DFT results

VMn2FeP4 (Cc); r2SCAN; largest atomic moment: 2.67 μB; magnetisation: 0.58 T; size of the spin polarisation at Fermi level: 63 %; lead of parallel spins over the best other order: 9 meV per magnetic atom
Sr2Ga2B4O11 (P-1); HSE06; calculated band gap: 6.1 eV